At the DFT-HSE06 level, a neutral vacant Pd site (Va_Pd) (site 2 of 2) in Pd3AgS4 (P42/m) (32-atom supercell) shows a calculated gap between filled and empty levels of 0.000 eV.